Calculated properties

At the PBEsol on HSE06 geometries level, the Zn_Si–Fe_i center in c-Si (charge -1, spin 3/2, about C3v symmetry, nucleus: Fe with 1 Zn at 2.46 Å and 9 Si at 2.46 to 2.81 Å, part of the defect and with the most spin) (remark: transition-metal guests' couplings missed their lab check; the orbital term is left out, and may be large) shows an isotropic ⁵⁷Fe hyperfine coupling a of -9.89 MHz and an axial ⁵⁷Fe hyperfine coupling b (A∥ = a + 2b) of 2.51 MHz.